Simulation summary

Compound, Symmetry, Case, Functional, Remark, Result
rhombohedral ordered Sc0.5In0.5N, R3m, "O_N (site 2 of 8), substitution level 1/24", HSE06, "doubtful: the k-mesh, or the interpolation on it, may be too coarse", calculated widest gap near the Fermi level 1.695 eV
monoclinic RuTa5(100) surface, C2/m, film 19.4 angstroms in thickness, LDA, -, density of states within about 0.2 eV of the Fermi level 0.848 states/eV per atom
LaRhNiGa2, P4/nmm, "(100) surface, 6.4 Å film", r2SCAN+rVV10, doubtful, density of states within about 0.2 eV of the Fermi level 0.680 states/eV per atom
Cs2MgSnS4, I-42m, -, r²SCAN, -, volume 30.2 Å³/atom
In3Ga2As4Sb, R3m, -, PET-OMat-S (machine-learned potential), -, lowest optical phonon at the zone centre (negative if imaginary) 20.48 cm⁻¹
hexagonal SnAuEr, P63mc, -, r²SCAN, -, net moment 0.95 μB/atom
orthorhombic TiTe(110) surface, Pnma, film 9.7 angstroms in thickness, MGGAC, -, density of states within about 0.2 eV of the Fermi level 0.792 states/eV per atom
La6SeSO6, R3, -, PBEsol, -, energy of formation -3.10 eV/atom
ZrGe, Pnma, "Sb substituting for Ge, 1 in 16", r²SCAN, -, substitution energy 1.06 eV
juangodoyite CuNa2C2O6, -, "Hg_Na, substitution level 1/8", r²SCAN, -, lattice constant a 5.581 Å; lattice constant b 8.138 Å; lattice constant c 6.183 Å; mean distance from the doped site to its 6 nearest neighbours 2.452 Å; change in volume per atom 0.805 %
orthorhombic ZrMnCu2S4, Fmm2, -, HSE06, -, calculated widest gap near the Fermi level 2.298 eV; calculated gap between filled and empty levels 2.298 eV; largest spin moment on one atom 4.286 μB
Ru4Ge3Si3, C2, -, DD-r2SCANH, -, calculated widest gap near the Fermi level 0.631 eV; calculated gap between filled and empty levels 0.631 eV